magnesium platinum germanide (Mg5Pt4Ge) (P4/mmm, tetragonal) / r2SCAN / interband part of Im ε(ω) at a photon energy of 0.5 eV 91 / interband part of Im ε(ω) at a photon energy of 0.75 eV 45 / interband part of Im ε(ω) at a photon energy of 1 eV 32 / interband part of Im ε(ω) at a photon energy of 1.25 eV 26 / interband part of Im ε(ω) at a photon energy of 1.5 eV 20 / interband part of Im ε(ω) at a photon energy of 2 eV 14
scandium zinc nitride (Sc3Zn3N) (Fd-3m, cubic) / r2SCAN / interband part of Im ε(ω) at a photon energy of 0.5 eV 33 / interband part of Im ε(ω) at a photon energy of 0.75 eV 37 / interband part of Im ε(ω) at a photon energy of 1 eV 29 / interband part of Im ε(ω) at a photon energy of 1.25 eV 35 / interband part of Im ε(ω) at a photon energy of 1.5 eV 28 / interband part of Im ε(ω) at a photon energy of 2 eV 14